Simulation summary

formula	system	theory	remark	result
clean Rh(111)	band of the symmetric Rh-Si stretch of Si bonded to three Rh (one mode per cell) at the reacting site after the step SiH3* → SiH2* + H* (earlier: SiH4 dissociates at its bond to H), 1.0 nm² cell	r2SCAN+rVV10	not checked against measurements; two H had left the Si atom beforehand, which the equation doesn't show; the product may have lower forms	out-of-plane IR intensity per cell 0.2 km/mol
amorphous SiO2 with 4.1 OH per nm²	band of the antisymmetric deformation of CH3 bonded to C (mixed with the scissor of CH2 bonded to C and N; 3 modes per cell) at the reacting site after the step O-H* + (O)2Hf(NEtMe)2* → (O)3Hf(NEtMe)* + HNEtMe (earlier: Hf(NEtMe)4 binds at O-H and loses NEtMe as HNEtMe, then the grafted group loses NEtMe as HNEtMe to another O-H), 1.5 nm² cell	PBEsol	not checked against measurements; one small patch, and a learned potential made the glass; the product may have lower forms; rough, from few k-points	in-plane infrared intensity Ix + Iy per cell 11 km/mol
Ge(100)-(2×1) with 0.5 ML SH and 0.5 ML H (one of each on every dimer, SH all on one side of the row)	band of the S-H stretch of weakly hydrogen-bonded SH bonded to Ge (one mode per cell) at the reacting site before the step S-H* + HfCl4 → S-HfCl3* + HCl, 1.3 nm² cell	r2SCAN+rVV10	not checked against measurements	out-of-plane IR intensity per cell 0.1 km/mol
amorphous InGaZnO₄ with 6.9 OH/nm²	band of the twist of SiH2 bonded to N and O (one mode per cell) at the reacting site before the step O-SiH2(NEt2)* + H2O → O-SiH2(OH)* + HNEt2 (earlier: SiH2(NEt2)2 binds at O-H and loses NEt2 as HNEt2), 1.2 nm² cell	r2SCAN+rVV10	not checked against measurements; one small patch, and a learned potential made the glass	out-of-plane IR intensity per cell 0.8 km/mol
bare W(110)	band of the skeletal bend at C bonded to three C and Ru (mixed with the rock of CH3 bonded to C; the highest in wavenumber of 3 such; one mode per cell) at the reacting site after the step Ru(dmbd)(CO)3 → Ru(dmbd)(CO)2* + CO* (dmbd = 2,3-dimethylbutadiene), 1.1 nm² cell	PBEsol	not checked against measurements; the product may have lower forms	out-of-plane IR intensity per cell 0.0 km/mol
adsorbate-free bixbyite-structure In₂O₃(111)	band of the antisymmetric Mo-O stretch of O bonded to In and Mo (2 modes per cell) at the reacting site after the step MoO2Cl2 → MoO2Cl* + Cl*, 1.8 nm² cell	rev-vdW-DF2	not checked against measurements; other bonds also changed, which the equation doesn't show; the product may have lower forms	out-of-plane IR intensity per cell 1.1 km/mol
bare Si(100), with buckled dimers (p(2×2))	band of the torsion of CH3 bonded to N (mixed with the motion of the slab's own bonds; 3 modes per cell) at the reacting site after the step HfCp(NMe2)3 → Hf(C5H5)(NMe2)2* + NMe2*, 1.2 nm² cell	PBEsol	not checked against measurements; the product may have lower forms; less sure, as it couples to atoms that were held; rough, from few k-points	in-plane infrared intensity Ix + Iy per cell 69 km/mol
β-Si₃N₄(0001) with NH₂ and NH coverages of 6.0 and 6.0 nm⁻²	band of the Si-N stretch of NH2 bonded to Si (mixed with the motion of the slab's own bonds; 3 modes per cell) at the reacting site after the step N-H* + SiMe3(NMe2) → N-SiMe2(NMe2)* + CH4, 1.5 nm² cell	PBEsol	not checked against measurements; the product may have lower forms; rough, from few k-points	in-plane infrared intensity Ix + Iy per cell 330 km/mol
bare Cu(111)	band of the bend of CH bonded to two C and Cu (the 7th highest in wavenumber of 8 such; 2 modes per cell) at the reacting site after the step RuCp2 → Ru(C5H5)* + C5H5*, 0.9 nm² cell	PBEsol	not checked against measurements; the product may have lower forms	out-of-plane IR intensity per cell 20 km/mol
(10-10) face of AlN whose topmost Al atoms each carry one NH₂ and whose topmost N atoms each carry one H	band of the rock of NH2 bonded to Al (the lower in wavenumber of 2 such; 2 modes per cell) at the reacting site after the step N-H* + HfCl4 → N-HfCl3* + HCl, 0.9 nm² cell	HSE06-D3(BJ)	not checked against measurements; this method's intensities are noisy here, and weak ones by twofold or more; the product may have lower forms; less sure, as it couples to atoms that were held	out-of-plane IR intensity per cell 0.9 km/mol
clean Ir(111)	band of the antisymmetric N-C stretch of CH3 bonded to N (mixed with the rock of CH3 bonded to N; the lower in wavenumber of 2 such; one mode per cell) at the reacting site before the step SiMe3* → SiMe2* + Me* (earlier: SiMe3(NMe2) dissociates at its bond to NMe2), 1.0 nm² cell	r2SCAN+rVV10	not checked against measurements	out-of-plane IR intensity per cell 0.0 km/mol
aminated m-HfO₂(001) carrying 3.8 μ2-NH₂ and 3.8 μ2-OH per nm²	band of the scissor of NH2 bonded to two Hf (2 modes per cell) at the reacting site after the step N-H* + HfCl4 → N-HfCl3* + HCl, 1.1 nm² cell	PBEsol	not checked against measurements; the product may have lower forms; rough, from few k-points	in-plane infrared intensity Ix + Iy per cell 33 km/mol
H₂S-covered zinc-blende ZnS(110) (one molecule per topmost Zn, degree of dissociation into SH and H equal to 1/3)	band of the rock of SH2 bonded to Zn (the lower in wavenumber of 2 such; 2 modes per cell) at the reacting site after the step S-H* + MoO2Cl2 → S-MoO2Cl* + HCl, 1.2 nm² cell	PBEsol	not checked against measurements; the product may have lower forms	out-of-plane IR intensity per cell 0.2 km/mol
clean Mo(110)	band of the Mo-F stretch of F bonded to Mo and W (4 modes per cell) at the reacting site before the step WF5* → WF4* + F* (earlier: WF6 dissociates at its bond to F), 1.1 nm² cell	r2SCAN+rVV10	not checked against measurements	out-of-plane IR intensity per cell 7.8 km/mol
fluorinated α-Al2O3(0001), with 15.3 bridging F per nm²	band of the symmetric Al-F stretch of F bonded to two Al (mixed with the skeletal bend at Al bonded to three F and three O; one mode per cell), 1.4 nm² cell	PBEsol	not checked against measurements; less sure, as it couples to atoms that were held; rough, from few k-points	in-plane infrared intensity Ix + Iy per cell 0.0 km/mol
bare Ag(111)	band of the antisymmetric Ag-N stretch of N bonded to two Ag and two C (mixed with the torsion of CH3 bonded to N; skeletal bend at N bonded to two Ag and two C; one mode per cell) at the reacting site after the step SiMe3(NMe2) → SiMe3* + NMe2*, 1.2 nm² cell	r2SCAN+rVV10	not checked against measurements; the product may have lower forms	out-of-plane IR intensity per cell 0.0 km/mol
clean Ru(0001)	band of the rock of CH3 bonded to C (mixed with the Ru-O stretch of O bonded to C and Ru; skeletal bend at C bonded to two C, O and Ru; the lower in wavenumber of 2 such; one mode per cell) at the reacting site after the step Cu(acac)2 → Cu(acac)* + acac*, 1.0 nm² cell	r2SCAN+rVV10	not checked against measurements; the product may have lower forms	out-of-plane IR intensity per cell 0.9 km/mol
H/Si₀.₅Ge₀.₅(100)-(2×1) with two H per dimer (one on each atom)	band of the rock of CH2 bonded to C and N (mixed with the rock of CH3 bonded to C; 2 modes per cell) at the reacting site after the step Si-H* + Hf(NEtMe)4 → Si-Hf(NEtMe)3* + HNEtMe, 1.2 nm² cell	PBEsol	not checked against measurements; one random arrangement of the alloy; the product may have lower forms	out-of-plane IR intensity per cell 0.6 km/mol
4H-SiC(0001) surface with each topmost Si atom terminated by one OH group	band of the antisymmetric deformation of CH3 bonded to N (mixed with the umbrella of CH3 bonded to N; 12 modes per cell) at the reacting site after the step O-H* + Hf(NMe2)4 → O-Hf(NMe2)3* + HNMe2, 1.0 nm² cell	rev-vdW-DF2	not checked against measurements; an idealized termination; the product may have lower forms	out-of-plane IR intensity per cell 14 km/mol